1. MoSi6VW (Fmm2), shear strain of +2.25% between the [100] and [010] directions: PET-MAD-S 1.6 (machine-learned potential) E_strain 4.423 meV atom⁻¹, shear stress 4.779 GPa
2. ThCr2Si2-type BaCu2S2: HSE06 calculated smallest direct gap 1.345 eV [experimental value: BaCu2S2 (α, Pnma): band gap 2.3 eV]
3. S4SnZr, 2D sheet, uniaxial strain ε_yy = +2%, y in-plane and ⊥ shortest lattice vector: PBE (remark: without LO-TO splitting) highest Γ-point phonon frequency 332 cm⁻¹
4. ordered LiTa0.5Nb0.5O3 (R-3), -0.5% uniaxial strain parallel to [11-20]: MACE-MPA-0 (machine-learned potential) E_strain 0.190 meV atom⁻¹, uniaxial stress σ (positive in tension) -1.101 GPa